{"compound": "Fr2VOF5", "space_group": "I4mm", "system": "(100) surface, 6.3 Å film", "method": "HSE06 hybrid DFT", "VBM depth below vacuum [eV]": 8.67}
{"compound": "LaCN2F", "space_group": "Cmcm, No. 63", "system": "(100) slab, 3.8 Å thick layer", "method": "r2SCAN meta-GGA", "VBM depth below vacuum [eV]": 6.49}
{"compound": "MgCu2SiSe4", "space_group": "I-42m, No. 121", "system": "(100) slab, 14.2 Å thick layer", "method": "r2SCAN meta-GGA", "VBM depth below vacuum [eV]": 5.97}
{"compound": "HgGeSe", "space_group": "Pmn2_1, No. 31", "system": "(110) slab, 16.6 Å thick layer", "method": "TASK", "VBM depth below vacuum [eV]": 4.62}